Calculated properties

[r2SCAN molecular dynamics] boron nitride, primary knock-on boron atom, hexagonal BN structure, atom with 3 N neighbours, 192 atoms at 0 K, lattice from r2SCAN+rVV10, recoil direction [-0.54 -0.46 1 0.4] (43° from a bond), passing 0.8 Å from the B atom 5.0 Å along the path, one run with a 32.6 eV recoil: potential energy relative to the perfect crystal at 23.41 fs = 23.07 eV, potential energy relative to the perfect crystal at 34.01 fs = 24.89 eV, potential energy relative to the perfect crystal at 50.78 fs = 26.34 eV, potential energy relative to the perfect crystal at 75.96 fs = 23.92 eV, potential energy relative to the perfect crystal at 113.91 fs = 23.03 eV, potential energy relative to the perfect crystal at 172 fs = 21.24 eV
[PBE0-D3(BJ)//ωB97X-D3(BJ)] exchange reaction WOF4(g) + AlI3(g) → WOF3I(g) + AlFI2(g) (remark: not checked against measurements): ΔH_rxn at 298 K = 7.8 kJ mol⁻¹
[B3LYP-D4/C-PCM with 12 explicit outer waters] [ReO3(C2H4NO2)(H2O)] in water, octahedral, singlet, ligand bound by 1 amine N and 1 carboxyl O; ligand, in any protonation state: glycinate: avg. d(Re–O_carboxyl) = 2.098 Å, average Re–N(amine) bond length = 2.255 Å, average rhenium–oxo bond length = 1.725 Å, mean Re–O(water) bond distance = 2.202 Å, hydrogen-bond number N_HB (donor: solute, acceptor: outer waters) = 4, H-bond count with outer waters (solute as acceptor) = 5
[PBEsol + Kubo-Greenwood] cubic copper (space group Fm-3m), random distribution of I on the Cu sublattice, 5.8 defects per 100 lattice sites, static lattice, directionally averaged (remark: the lattice partly rebuilt itself on relaxing; a cell changed shape, which a film might not allow; not fully relaxed): ρ_0 = 48.4 μΩ cm, residual resistivity per unit defect concentration = 8.4 μΩ cm per % of sites
[LAK on r2SCAN geometries] amorphous In-Zn oxide (In:Zn = 2:1), O atom (bonded to 3 In and 1 Zn; 3.54 Å from the defect) at interstitial H (charge +1; as a hydroxyl; nearest metals In at 2.6 Å, In at 2.7 Å, In at 2.7 Å, Zn at 2.8 Å and In at 2.9 Å) (remark: such values missed their lab check; a learned potential made the glass; includes a lasting rearrangement of the glass): C_Q(¹⁷O) = 1.21 MHz
[r2SCAN] zinc-blende gallium monophosphide (space group F-43m), Te_P–Si_Ga, charge 0, C3v symmetry, local vibrational mode: the 3rd highest of 3, mostly of atoms other than the defect's Si, in a phonon gap: mode KE fraction on one P at 2.29 Å from defect Si (max. of 3 values) = 0.22, fraction of the mode's kinetic energy on a P atom 2.29 Å from the defect's Si atom (2nd largest fraction among 3 such atoms) = 0.22, fraction of the mode's kinetic energy on a P atom 2.29 Å from the defect's Si atom (3rd largest fraction among 3 such atoms) = 0.22, fraction of the mode's kinetic energy localized on the defect's Si atom = 0.05
[RPBE] Cr at the Σ7 (321)[-111] symmetric tilt grain boundary in bcc Mo, one solute atom per 0.93 nm² (remark: the same calculation in r2SCAN missed its lab check): energy change on moving the solute from a substitutional site in bulk Mo to the most stable segregation site = -0.49 eV
[PBE0-D3(BJ)/SMD//B3LYP-D4] HF-induced splitting of Hf(OH)3-OHf(OH)3 (HfO2 model cluster) at its Hf–O bond with H3O⁺ as co-reactant under aqueous conditions, 3 more waters included explicitly, 1 mol dm⁻³ etchant with its components already associated, metal first takes up the new ligand (remark: this method missed its lab check; the change with temperature is unreliable; the metal has fewer neighbors than in many solids, so may react far more easily than its film; the metal may hold too few waters; ωB97M-V's barriers on metals are below measured ones; forms with a further bridge, which can be much lower, were left out): base-10 logarithm of the per-bond Eyring rate in s⁻¹ at 80 °C and a pre-associated etchant concentration of 1 mol L⁻¹ = 4.5
[r2SCAN-D4//ωB97X-D3(BJ)] encounter complex in the gas-phase protolytic reaction of RhF5I with HI yielding RhF4I2 and HF, doublet state (remark: not checked against measurements; spin-contaminated; a ground state's spin is unsure): H_rel (298 K, separated reactants as zero) = -46.8 kJ mol⁻¹
[ωB97M-V/SMD//B3LYP-D4 with no outer waters] aqueous conversion of [Sn(NH2OH)(H2O)4]²⁺ (roughly square pyramidal, singlet, ligand bound by 1 O on N, protonated at amine N) to [Sn(NH2OH)(H2O)5]²⁺ (pentagonal pyramidal, singlet, ligand bound by 1 O on N, protonated at amine N), balanced by liquid water; ligand, in any protonation state: hydroxylamine (remark: not checked against measurements): standard Gibbs energy change (ΔG°, 25 °C) = 6.3 kJ mol⁻¹
[r2SCAN+rVV10] α-quartz SiO2(0001) with 9.7 geminal silanols per nm², etch step (*O)2Si(OH)2 + HCl(g) + H2O(g) → (*O)2SiCl(OH) + H2O(g) + H2O(g) (HCl replacing OH, with H2O as the proton's relay), 1.44 nm² cell (remark: a proton is already shared or passed in the adsorbed state): zero-point correction to the co-adsorption energy of both molecules before reaction = 0.22 eV
[rev-vdW-DF2] Al(CH3CH(CH2)CH3)3 adsorbed on Al/Ni-terminated NiAl(110) precovered with 1.8 dmap per nm², 1.64 nm² cell, dmap: 1-dimethylamino-2-propoxide (remark: this method missed its lab check on clean surfaces; an adsorbed state may be short-lived; the clean surface was searched harder than the layer; it binds differently on the clean surface): weakening of adsorption relative to the clean surface (positive if weaker) = 0.57 eV
[B3LYP-D4/C-PCM] aqueous SiH-CH2 at a corner of the cage Si4(CH2)6, whose other corners bear H, dash indicates the target bond, before onset of attack: Si–C distance to the leaving group = 1.879 Å
[r2SCAN] amorphous 2:1:3 indium-gallium-zinc oxide, O atom (bonded to 1 In and 3 Zn; 3.29 Å from the defect) at an O vacancy holding one H (charge +1; as H on metal; the missing O was bonded to 1 In, 1 Ga and 2 Zn; nearest metals Zn at 1.8 Å, Zn at 1.9 Å, In at 2.2 Å, Ga at 2.3 Å and Zn at 3.4 Å) (remark: such values missed their lab check; a learned potential made the glass): C_Q(¹⁷O) = -3.20 MHz, η_Q = 0.27
[DD-PBE0 on r2SCAN+rVV10 geometries] B1 MgO with 1 of its Mg atoms replaced by Zr and 1 Mg site left vacant, in 16 formula units, lowest-energy configuration found, relaxed to zero stress, space group I4/mmm (remark: not checked against measurements): computed band-gap energy = 7.75 eV
[optB86b-vdW] HfSSe (Se-Hf-S upward) stacked on GaSe in the AbbA CbA configuration, atomic planes listed from the bottom, A/B/C for anions, layers strained to share one in-plane unit cell (remark: not checked against measurements): dipole potential step (upper vacuum relative to lower vacuum) = -22.6 mV, rigid-layer shear mode frequency = 15.1 cm^-1, ω_LBM (rigid layers) = 26.8 cm^-1
[PBEsol] hydroxylated α-Al2O3(0001), with 15.3 bridging OH per nm², band of the Mo-F stretch of F bonded to Mo (mixed with the Al-O stretch of OH bonded to two Al; one mode per cell) at the reacting site before the step O-H* + (O)2MoF4* → (O)3MoF3* + HF (earlier: MoF6 binds at O-H and loses F as HF, then the grafted group loses F as HF to another O-H), 1.4 nm² cell (remark: such values missed their lab check in r2SCAN+rVV10; less sure, as it couples to atoms that were held): harmonic wavenumber = 567 cm^-1
[binary-encounter-Bethe (BEB) theory on G0W0 levels//ωB97X-D3(BJ)] gaseous ZrH3(SH), name: trihydrido(sulfanyl)zirconium (remark: not checked against measurements): electron-impact TICS at 100 eV = 9.97 Å², electron-impact TICS at 200 eV = 7.49 Å², electron-impact TICS at 500 eV = 4.23 Å², electron-impact TICS at 1000 eV = 2.52 Å²
[DD-r2SCAN] monoclinic hafnium(IV) oxide (space group P2_1/c), Va_O–W_Hf, O site surrounded by 4 Hf atoms averaging 2.20 Å away, m_tot(q = +1) = 1 μB, m_tot(q = 0) = 2 μB: (0/+) thermodynamic transition level above the valence band edge = 4.09 eV, (0/+) thermodynamic transition level below the conduction band edge = 2.49 eV
[r2SCAN+rVV10] adsorbate-free Ta(110), S atom (bonded to 4 Ta of the surface) of reacted H2S (split into S (on Ta) and 2 × H (on Ta)), adsorbate coverage of 0.81 per nm² (remark: other products may be lower): minimum S–Ta bond distance to the substrate = 2.42 Å, longest S–Ta bond length to the surface = 2.84 Å, z coordinate relative to the highest non-hydrogen atom of the slab without adsorbate = 1.7 Å
[r2SCAN molecular dynamics] clean (110) surface of tungsten, one impact of a neutral 25 eV Ne atom, projectile launched perpendicular to the surface, aimed to miss top-layer tungsten by 0.87 Å and tungsten 2.1 Å deep by 0.84 Å, 0 K substrate, depths taken from the highest host atom, negative above it (remark: one trajectory, not a mean): rise in potential energy 25.1 fs into the simulation = 8.15 eV, rise in potential energy 30.9 fs into the simulation = 6.45 eV, rise in potential energy 41.6 fs into the simulation = 2.89 eV, rise in potential energy 51.4 fs into the simulation = 3.17 eV, rise in potential energy 56.3 fs into the simulation = 3.59 eV, rise in potential energy 65.9 fs into the simulation = 3.83 eV
[HSE06 on r2SCAN geometries] amorphous 3:2:1 indium-gallium-zinc oxide, O atom (bonded to 3 In and 1 Ga at 1.98 to 2.31 Å), melt-quench model no. 5, without defects (remark: such values missed their lab check; a learned potential made the glass): C_Q(¹⁷O) = 1.94 MHz
[r2SCAN on r2SCAN+rVV10 geometries] adsorbate-free Al(111), surface Al atom (bonded to 9 Al, and to F of the adsorbate; 0.2 Å above the adsorbate-free surface's top heavy atom) beside reacted hexafluorobutadiene (split into 2 × F (on Al) and C4F4 (on Al)), adsorbate coverage of 0.91 per nm² (remark: other products may be lower): Bader charge on Al in the ground state = 0.92 e, Q_Bader of Al (final state, incl. core-hole charge) = -0.41 e
[r2SCAN+rVV10] 2×2 Si(111) (adatoms plus rest atoms), clean, etch step NF3(g) → F (on 1 Si) + NF2 (on 1 Si) (NF3 breaking its N-F bond), A = 1.54 nm² per surface cell: zero-point correction to the activation barrier from the adsorbed state = -0.03 eV, ZPE(TS) − ZPE(separated reactants) = -0.02 eV, change in zero-point energy on adsorption, before reaction = 0.01 eV, ZPVE correction to ΔE_rxn (product relative to separated reactants) = 0.02 eV
[ωB97M-V//r2SCAN+rVV10] fluorinated m-HfO2(-111) with 18.3 F/nm², reaction Hf(NMe3)* + 4 F* → Hf vacancy + HfF4(NMe3)(g) at a top Hf atom (originally bonded to 6 F; already out on the surface, 6.3 Å from its lattice site), rebuilt surface geometry, in-plane cell area 1.31 nm² (remark: not checked against measurements; the surface has many rebuilt forms, and lower ones may exist; the surface is metastable, as it has a lower form): etch product desorption energy = 3.32 eV
[DD-r2SCAN] hexagonal lanthanum sesquioxide (space group P-3m1), N_O–Al_La, ground-state structure at each charge state q (remark: the supercell may bias an open shell's anisotropy; not checked against measurements): P_min (q = +2, E_F at VBM), lowest principal value of the elastic dipole tensor P_ij (P > 0 for expansion) = -10.9 eV, intermediate principal value of the elastic dipole tensor (positive = expansive) for charge state +2, Fermi level at the VBM = -1.9 eV, elastic dipole tensor, max. principal value (q = +2, E_F at VBM, > 0 for expansion) = 3.4 eV
[B3LYP-D4/C-PCM] first transition state for breaking the Si-O bond of Si(CH3)(OH)2-OSiH3 (SiCOH low-k cluster model) with OH⁻ in aqueous solution, 1 further explicit water, etchant at 1 mol/L, associative path; at this point: Si-O forms and H transfer: Si–O distance to the leaving group = 1.700 Å, imaginary frequency magnitude = 185 cm^-1, interatomic distance r(Si-O) for the developing bond = 2.342 Å, ∠(forming bond, bond to LG) = 173 degrees
[RPBE//rev-vdW-DF2] the reaction Ru(EtCp)2(g) + Al(C2H5)3(g) → RuAl(s) + 11/6 EtCpH(g) + 7/2 C2H4(g) + 1/6 CH4(g), EtCpH: 1-ethylcyclopentadiene (remark: this method missed its lab check, putting depositions too far uphill): ΔE_rxn (electronic) = 0.84 eV, reaction free energy at 200 °C with each gas at 1 bar = -1.93 eV, reaction free energy at 300 °C with each gas at 1 bar = -2.45 eV, reaction free energy at 400 °C with each gas at 1 bar = -2.97 eV
[r2SCAN+rVV10] a-MgSiO3, reaction Mg-O + NH3 → Mg-NH2 + H-O of one molecule with one Mg-O bond, at one 1.97 Å bond picked for a low transition state, with the attacked Mg bonded to 4 O, and the leaving O to 1 Si and 2 Mg at angles of 91° and 141° to the bond, with the molecule beside it, before it reacts (remark: a learned potential made the glass; other bonds change too): Mg–O distance for the scissile bond (attacked to departing atom) = 1.97 Å, Mg–N_mol distance at the attacked Mg = 2.11 Å, r(N_mol···H_transferred) = 1.02 Å, distance of the transferred hydrogen atom from the leaving oxygen atom = 3.62 Å
[PBE0-D3(BJ) on r2SCAN+rVV10 geometries] hydrogenated amorphous silicon (a-Si:H) containing 10% hydrogen (H12Si108 supercell), reaction Si-H + H2S → Si-SH + H2 of one molecule with one Si-H bond, representative site, Si–H bond 1.49 Å, attacked Si bound to 1 H and 3 Si, leaving H bound to 1 Si (remark: not checked against measurements; a learned potential made the glass; other bonds change too; some cells of the glass have a lower form): pre-reaction complex (PRC) formation energy from the free gas molecule and the empty glass host = 1.11 eV
[r2SCAN+rVV10] clean β-Si3N4(0001) surface, C atom (bonded to F and 2 C, and to N of the surface) of intact adsorbed hexafluorobutadiene, adsorbate coverage of 0.67 per nm² (remark: the surface is metastable, as it has a lower form; at best metastable, as a reacted form is lower): C–F bond length = 1.39 Å, minimum bond distance r_min(C–C) = 1.51 Å, largest bond length d(C–C) = 1.60 Å, interatomic distance of the C-N bond (adsorbate to substrate) = 1.43 Å, z coordinate relative to the highest non-hydrogen atom of the slab without adsorbate = 1.1 Å
[B2GP-PLYP-D3(BJ)//ωB97X-D3(BJ)] gas-phase dissociation MoCl4(thf)2 → MoCl3(thf)2 + Cl, thf: tetrahydrofuran (remark: not checked against measurements): dissociation energy at 0 K = 3.03 eV